First-principles data

V$_{2}$O$_{5}$ (P2$_{1}$/c), two-dimensional (2D) nanosheet, 1L by r²SCAN+D3(BJ) (remark: doubtful) => directional harmonic mean hole mass ⟨1/m$_{h}$*⟩⁻¹ 6.084 m_0
Y5ScNi2Zn4 (C2/m) by r2SCAN (remark: doubtful: the cell and its end members may not have kept one structure) => mixing energy relative to Sc$_{3}$NiZn$_{2}$ and Y$_{3}$NiZn$_{2}$ in the Cmmm structure 16.80 meV per atom
(100)-oriented Au$_{9}$Sn surface (C2/m), 18.6 Å thick film by HISS => DOS near E$_{F}$ (about ±0.2 eV) 0.235 states/eV per atom
(110)-oriented Ti$_{4}$Nb$_{3}$ surface (I4/mmm), 6.9 Å thick film by HSE06 => DOS near E$_{F}$ (about ±0.2 eV) 1.187 states/eV per atom
Pt4CoCuAl6 (I4/mmm) by r²SCAN-L => DOS near E$_{F}$ (about ±0.4 eV) 0.358 states/eV per atom
Sc3PdNi2 (P4/mmm), (101) surface, 12.0 Å film by r2SCAN => surface energy per unit area 1.84 J/m²
GeI$_{2}$ (P6$_{3}$mc), two-dimensional (2D) nanosheet, 4-layer slab by GLLB-SC => directional harmonic mean hole mass ⟨1/m$_{h}$*⟩⁻¹ 1.360 m_0
CsPbBr$_{3}$ (Cmcm) by DD-r²SCANH => computed widest DOS gap near the Fermi level E$_{F}$ 4.745 eV, computed highest occupied to lowest unoccupied eigenvalue gap 4.745 eV
(100)-oriented Ta$_{2}$Ru$_{5}$As surface (Pbam), 13.5 Å thick film by SCAN+rVV10 => WF 4.32 eV
(10-10)-oriented Pt$_{3}$B$_{2}$ surface (R-3c), 5.1 Å thick film by HSE06 => computed electronic band gap 0.00 eV
trigonal HfTaS2Se2 (P3m1, No. 156) by r²SCAN-L => DOS near E$_{F}$ (about ±0.4 eV) 0.352 states/eV per atom
YZr$_{11}$ (P6/mmm) by PBEsol => DOS near E$_{F}$ (about ±0.4 eV) 1.261 states/eV per atom
Pd$_{8}$AuSn$_{2}$ (Immm) by SG4 => computed electronic band gap 0.00 eV
Ta3MoW4B4 (Amm2) by PET-OMat-S (machine-learned potential) => Voigt–Reuss–Hill shear modulus 161.0 GPa, Young's modulus E in the Hill approximation 405.9 GPa, frequency of the highest optical mode at Γ in the computed cell 577.6 1/cm, mixing energy relative to TaWB and MoWB in the P4/mbm structure 2.512 meV per atom, Poisson's ratio (Voigt–Reuss–Hill average) 0.260, polycrystalline longitudinal sound velocity 5.726 km/s
ZrS$_{2}$Br$_{2}$, Cl-for-Br substitution in a sheet, 3.57% Cl doping by TASK => computed widest DOS gap near the Fermi level E$_{F}$ 2.264 eV, computed highest occupied to lowest unoccupied eigenvalue gap 2.264 eV
LaZn$_{3}$Si (I4mm) by r²SCAN+SOC (remark: doubtful: it includes the strain energy of another functional's geometry) => E$_{f}$ -0.50 eV/atom
SrMn2SiGe (Cmcm) by r2SCAN => E$_{f}$ -0.43 eV/atom
CdHgZnS$_{3}$ (Pmm2), Au-for-Zn substitution (site 2 of 2), on 1 of 4 sublattice sites by r²SCAN-L (remark: doubtful) => net spin magnetization integrated over the cell 0.109 μ_B, maximum atom-resolved spin moment 0.026 μ_B
BaSrMg2Bi4 (I4mm), (100) surface, 9.3 Å film by r2SCAN => computed electronic band gap 0.00 eV
InGa$_{2}$N$_{3}$ (Pmn2$_{1}$), Sn-for-In substitution, on 1 of 4 sublattice sites by HSE06 => computed widest DOS gap near the Fermi level E$_{F}$ 1.346 eV, computed highest occupied to lowest unoccupied eigenvalue gap 0.000 eV
Ag4TeSe5 (I4/m) by LDA => DOS near E$_{F}$ (about ±0.4 eV) 0.467 states/eV per atom
Mo$_{12}$PtGe$_{3}$ (Pmmm), neutral Mo vacancy (site 3 of 5), simulation box of 32 atoms by optB88-vdW => DOS near E$_{F}$ (about ±0.4 eV) 0.689 states/eV per atom
Hf4Ru3Ir (I4/mmm), (100) surface, 11.4 Å film by HSE06 (remark: doubtful: it includes the strain energy of another functional's geometry) => surface energy per unit area 2.17 J/m²
Ba2CaMg3 (P4/mmm), La substituting for Ca, 1 in 4 by PET-OMat-S (machine-learned potential) => substitution energy -0.08 eV
Pd2NiSi4 (C2/m) by PBEsol => DOS near E$_{F}$ (about ±0.4 eV) 0.358 states/eV per atom
Pt$_{5}$Cu$_{6}$Zn (Immm) by PBEsol => mean atomic volume 13.1 A^3/atom
HfRuPtSi$_{2}$ (I-4m2) by PBEsol => E$_{f}$ -0.83 eV/atom
Sc2MoGa5 (I4mm), (100) surface, 15.3 Å film by HSE03 => DOS near E$_{F}$ (about ±0.2 eV) 0.343 states/eV per atom
(110)-oriented Rh$_{4}$CoAl$_{5}$ surface (P4/mmm), 8.3 Å thick film by HSE06 => DOS near E$_{F}$ (about ±0.2 eV) 0.262 states/eV per atom, spin polarization P close to the Fermi level 7.51 %, maximum atom-resolved spin moment 1.617 μ_B
CdSnGe$_{2}$O$_{7}$ (Imma), Cu-for-Cd substitution, on 1 of 4 sublattice sites by r²SCANh (remark: doubtful: the cell's symmetry or starting geometry may have kept it from a lower structure) => computed widest DOS gap near the Fermi level E$_{F}$ 2.197 eV, computed highest occupied to lowest unoccupied eigenvalue gap 2.197 eV
YCd$_{15}$Se$_{16}$ (Im-3m) by HSE12s => DOS near E$_{F}$ (about ±0.4 eV) 0.062 states/eV per atom
Ti5Ru8Al3 (P2/m), neutral Ru-on-Ti antisite (next to 1 Al, 8 Ru and 5 Ti), 32-atom cell by SG4 => DOS near E$_{F}$ (about ±0.4 eV) 0.539 states/eV per atom